Computed values

ωB97M-V/SMD//B3LYP-D4 predicts that the aqueous cleavage of the Ge-Si bond of Ge(OH)3-SiH3 (a cluster model of SiGe) by F⁻ (3 further explicit waters, etchant at 1 mol/L, associative path) (remark: this method missed its lab check; ωB97M-V's barriers for Ge and SiGe are far above those from measured etch rates) has a ΔE‡_elec(gas) contribution to ΔG‡ (25 °C) of -41.1 kJ mol⁻¹, a solvation part of ΔG$_{act}$ (continuum model, T = 25 °C) of 112.8 kJ mol⁻¹, a zero-point energy contribution to the Gibbs free energy of activation at 25 °C of 9.1 kJ mol⁻¹, a thermal enthalpy contribution to the Gibbs free energy of activation at 25 °C of -4.7 kJ mol⁻¹ and a −TΔS‡ at 25 °C of 64.8 kJ mol⁻¹.
ωB97M-V/SMD//B3LYP-D4 predicts that the aqueous cleavage of the Si-Si bond of SiH-Si at a corner of a ten-atom cage cut from silicon and capped with H, as on a (111) face (a cluster model of silicon) by water (associative pathway in pure water, 3 extra explicit H2O) (remark: this method missed its lab check) has a ΔE‡_elec(gas) contribution to ΔG‡ (25 °C) of 136.1 kJ mol⁻¹, a solvation part of ΔG$_{act}$ (continuum model, T = 25 °C) of -40.5 kJ mol⁻¹, a zero-point energy contribution to the Gibbs free energy of activation at 25 °C of -0.2 kJ mol⁻¹, a thermal enthalpy contribution to the Gibbs free energy of activation at 25 °C of -0.1 kJ mol⁻¹ and a −TΔS‡ at 25 °C of 44.4 kJ mol⁻¹.
ωB97M-V/SMD//B3LYP-D4 gives the aqueous cleavage of the Si-Si bond of SiH3-SiH3 (a cluster model of silicon) by water (helped by ethylenediamine) (3 additional explicit H₂O, etchant at 1 mol L⁻¹, associative reaction path) (remark: this method missed its lab check) a ΔE‡_elec(gas) contribution to ΔG‡ (25 °C) of 43.5 kJ mol⁻¹, a solvation part of ΔG$_{act}$ (continuum model, T = 25 °C) of -28.7 kJ mol⁻¹, a zero-point energy contribution to the Gibbs free energy of activation at 25 °C of 7.3 kJ mol⁻¹, a thermal enthalpy contribution to the Gibbs free energy of activation at 25 °C of -1.2 kJ mol⁻¹ and a −TΔS‡ at 25 °C of 49.5 kJ mol⁻¹.
ωB97M-V/SMD//B3LYP-D4 gives F⁻-mediated aqueous Si–N bond hydrolysis in the Si(NH$_2$)$_3$-NH$_2$ cluster model of SiN_x (3 additional explicit H₂O, etchant at 1 mol L⁻¹, associative reaction path) (remark: this method missed its lab check; ωB97M-V's Si-N barriers are far below those from measured etch rates) a ΔE‡_elec(gas) contribution to ΔG‡ (25 °C) of 64.6 kJ mol⁻¹, a solvation part of ΔG$_{act}$ (continuum model, T = 25 °C) of -39.7 kJ mol⁻¹, a zero-point energy contribution to the Gibbs free energy of activation at 25 °C of 11.4 kJ mol⁻¹, a thermal enthalpy contribution to the Gibbs free energy of activation at 25 °C of -4.4 kJ mol⁻¹ and a −TΔS‡ at 25 °C of 61.2 kJ mol⁻¹.
ωB97M-V/SMD//B3LYP-D4 gives the aqueous cleavage of the Si-O bond of Si(OSiH3)(CH3)2-OSiH3 (a cluster model of a low-k organosilicate) by HF2⁻ (3 further explicit waters, etchant at 1 mol/L, associative path) (remark: this method missed its lab check) a ΔE‡_elec(gas) contribution to ΔG‡ (25 °C) of -40.7 kJ mol⁻¹, a solvation part of ΔG$_{act}$ (continuum model, T = 25 °C) of 50.4 kJ mol⁻¹, a zero-point energy contribution to the Gibbs free energy of activation at 25 °C of 11.7 kJ mol⁻¹, a thermal enthalpy contribution to the Gibbs free energy of activation at 25 °C of -1.8 kJ mol⁻¹ and a −TΔS‡ at 25 °C of 59.9 kJ mol⁻¹.
ωB97M-V/SMD//B3LYP-D4 predicts that Si–O bond cleavage in Si(OH)$_3$-OSi(OH)$_3$ (a cluster model of SiO$_2$) by OH⁻ in aqueous solution (2 additional explicit H₂O, etchant at 1 mol L⁻¹, associative reaction path) (remark: this method missed its lab check) has a ΔE‡_elec(gas) contribution to ΔG‡ (25 °C) of 27.7 kJ mol⁻¹, a solvation part of ΔG$_{act}$ (continuum model, T = 25 °C) of 16.9 kJ mol⁻¹, a zero-point energy contribution to the Gibbs free energy of activation at 25 °C of -4.4 kJ mol⁻¹, a thermal enthalpy contribution to the Gibbs free energy of activation at 25 °C of -3.1 kJ mol⁻¹ and a −TΔS‡ at 25 °C of 6.9 kJ mol⁻¹.
ωB97M-V/SMD//B3LYP-D4 gives aqueous-phase Si–C bond cleavage by H2O in Si(OH)$_3$-CH$_2$SiH$_3$ (SiC or SiCO cluster model) (associative pathway in pure water, 4 extra explicit H2O) (remark: this method missed its lab check) a ΔE‡_elec(gas) contribution to ΔG‡ (25 °C) of 105.5 kJ mol⁻¹, a solvation part of ΔG$_{act}$ (continuum model, T = 25 °C) of 12.7 kJ mol⁻¹, a zero-point energy contribution to the Gibbs free energy of activation at 25 °C of 7.5 kJ mol⁻¹, a thermal enthalpy contribution to the Gibbs free energy of activation at 25 °C of -6.1 kJ mol⁻¹ and a −TΔS‡ at 25 °C of 62.2 kJ mol⁻¹.
ωB97M-V/SMD//B3LYP-D4 predicts that the aqueous oxidation of the Si-Si bond of Si(OH)3-SiH3 (a cluster model of silicon) by H2O2 (3 further explicit waters, etchant at 1 mol/L, multistep oxidation) (remark: this method missed its lab check) has a ΔE‡_elec(gas) contribution to ΔG‡ (25 °C) of -32.8 kJ mol⁻¹, a solvation part of ΔG$_{act}$ (continuum model, T = 25 °C) of 76.6 kJ mol⁻¹, a zero-point energy contribution to the Gibbs free energy of activation at 25 °C of 4.6 kJ mol⁻¹, a thermal enthalpy contribution to the Gibbs free energy of activation at 25 °C of -3.8 kJ mol⁻¹ and a −TΔS‡ at 25 °C of 59.8 kJ mol⁻¹.